Formula; Symmetry; Case; Method; Remark; Axial ⁴⁷Ti hyperfine coupling b (A∥ = a + 2b) [MHz]
rutile titania; No. 136; pair made of gallium replacing titanium and hydrogen at an interstitial site (Ga_{Ti}–H_{i}), charge -1, spin 1/2, about C1 symmetry, nucleus: Ti with 6 O at 1.86 to 2.05 Å, 2.88 Å from the atom with the most spin; HSE06; "hardly checked against measurements for such a metal; the orbital term is left out, and may be large"; -0.97